First-principles data

## YRh₂B₂C [I4/mmm, no. 139], at p = 20 GPa
HSE06 hybrid DFT results
calculated band gap: 0.00 eV

## HfTi₅Sn₂O [Cm, no. 8]
PBEsol+DMFT results
calculated band gap: 0.00 eV

## Ga₂Se₂Te [I4₁md, no. 109]
HSE06 hybrid DFT results
calculated band gap: 2.66 eV

## V₃MoC₄ [Imma, no. 74]
HISS results
calculated band gap: 0.00 eV